Computed values

Ta4CuPtAl4 (space group Amm2); PET-OMat-S (machine-learned potential); B_0: 163 GPa
BaMgAg2 (space group R-3m); MACE-MPA-0 (machine-learned potential); B_0: 25 GPa